Crystal, Symmetry, Case, Functional, Remark, Result, expt.
Sn₄SeS₇, P3m1, -, PBE+D3, -, orientationally averaged effective hole mass (harmonic average) 0.749 m_e; G_Hill 20.97 GPa; Young's modulus (Voigt–Reuss–Hill average) 51.88 GPa; elastic stiffness constant C11 118.3 GPa; elastic stiffness constant C12 30.02 GPa, -
antiperovskite Ca3NBi, Pm-3m, -, r2SCAN+rVV10, -, orientationally averaged effective hole mass (harmonic average) 0.157 m_e; G_Hill 54.07 GPa; Young's modulus (Voigt–Reuss–Hill average) 125.6 GPa; elastic stiffness constant C11 131.4 GPa; elastic stiffness constant C12 27.21 GPa; elastic stiffness constant C44 55.45 GPa, -
Al₂Ga₃P₃As₂, R3m, -, LDA, -, orientationally averaged effective hole mass (harmonic average) 0.216 m_e, -
InGaSSe, R3m, -, r2SCAN+rVV10, -, orientationally averaged effective hole mass (harmonic average) 0.304 m_e, -
4H-gallium(II) selenide, -, "2D sheet, 3-layer stack", PBEsol+D3(BJ), -, orientationally averaged effective hole mass (harmonic average) 2.545 m_e, -
rhombohedral germanium monoselenide, -, -, LDA, doubtful, orientationally averaged effective hole mass (harmonic average) 0.227 m_e, -
AlGa₃InP₂As₃, Cm, -, LDA, -, orientationally averaged effective hole mass (harmonic average) 0.142 m_e, -
Pt₃Ni₃Zr₄Hf₂Ge₆, P4̄m2, -, PBEsol, -, orientationally averaged effective hole mass (harmonic average) 0.507 m_e; enthalpy of mixing ΔH_mix from the P4̄m2 end members Zr₂NiPtGe₂ and Hf₂NiPtGe₂ -0.111 meV atom⁻¹, -
2H-WSSe, -, "2D sheet, 1 monolayer", r2SCAN+rVV10, -, orientationally averaged effective hole mass (harmonic average) 0.455 m_e, -
Cr₂ICl₂Br₃, -, 2D sheet, RPBE+U, doubtful, orientationally averaged effective hole mass (harmonic average) 1.817 m_e, -
LiCsBrCl, P4/nmm, -, PBE, doubtful, orientationally averaged effective hole mass (harmonic average) 0.883 m_e, -
BiSbSe₂Te, R3m, -, PBEsol, -, orientationally averaged effective hole mass (harmonic average) 0.267 m_e, -
zinc-blende cadmium(II) selenide, F4̄3m, -, r2SCAN, -, orientationally averaged effective hole mass (harmonic average) 0.232 m_e, CdSe (P63mc): hole mass 0.6 m_e (density-of-states)
Al₄SbP₃, P4̄3m, -, PBE+D3(BJ), -, orientationally averaged effective hole mass (harmonic average) 0.288 m_e; maximum zone-centre phonon frequency ω_max of the modelled cell 413.3 cm⁻¹; enthalpy of mixing ΔH_mix from the F4̄3m end members AlSb and AlP 63.92 meV atom⁻¹, -
GaB₃As₄, P4̄3m, -, PBE, -, orientationally averaged effective hole mass (harmonic average) 0.198 m_e, -
Si₃H, P3̄m1, "2D sheet, 1 monolayer", LDA, -, orientationally averaged effective hole mass (harmonic average) 0.216 m_e, -
NaSbN₂, I4̄2d, -, PBEsol, -, orientationally averaged effective hole mass (harmonic average) 0.485 m_e; G_Hill 31.57 GPa; Young's modulus (Voigt–Reuss–Hill average) 81.71 GPa; elastic stiffness constant C11 145.3 GPa; elastic stiffness constant C12 35.68 GPa; elastic stiffness constant C13 55.47 GPa, -
LiGaSe2, I-42d, -, MS2, -, orientationally averaged effective hole mass (harmonic average) 0.494 m_e, -
BiSbSeTe₂, R3m, -, LAK, -, orientationally averaged effective hole mass (harmonic average) 0.149 m_e, -
Ti₂ZrHfPb₄O₁₂, Imm2, -, r2SCAN, -, orientationally averaged effective hole mass (harmonic average) 0.616 m_e, -
Bi₄S₃Se₃, Pm, -, rVV10, -, orientationally averaged effective hole mass (harmonic average) 0.760 m_e, -
YInZn2Si2N6, P1, -, revPBE, -, orientationally averaged effective hole mass (harmonic average) 1.432 m_e; enthalpy of mixing ΔH_mix from the Cc end members YZnSiN₃ and InZnSiN₃ 1.099 meV atom⁻¹, -
MoWSe₃Te, Pmn2₁, "2D sheet, 1 monolayer", optB88-vdW, -, orientationally averaged effective hole mass (harmonic average) 0.585 m_e, -
MoSeTe, P3̄m1, "2D sheet, 2-layer stack", rev-vdW-DF2, -, orientationally averaged effective hole mass (harmonic average) 0.771 m_e, -